{"compound": "beta-Sn", "space_group": "I41/amd", "system": "+1.6% biaxial strain in the (100) plane, other dimensions held", "method": "DFT-PBEsol", "density of states within about 0.2 eV of the Fermi level [states/eV per atom]": 0.487, "mean Fermi velocity [10⁵ m/s]": 12.44, "energy relative to the unstrained cell [meV/atom]": 4.937, "mean in-plane stress, positive in tension [GPa]": 1.766}
{"compound": "ScMo2Si2", "space_group": "P4/mbm", "system": "on the lattice of ScNb2Si2", "method": "r2SCAN+SOC", "density of states within about 0.2 eV of the Fermi level [states/eV per atom]": 0.649}
{"compound": "HfMo5Ge2", "space_group": "P-4m2, No. 115", "method": "MS-B86bl", "density of states within about 0.2 eV of the Fermi level [states/eV per atom]": 0.465}
{"compound": "RuRh3", "space_group": "P-6m2, No. 187", "method": "DFT-HSE06", "density of states within about 0.2 eV of the Fermi level [states/eV per atom]": 1.071, "mean Fermi velocity [10⁵ m/s]": 4.900}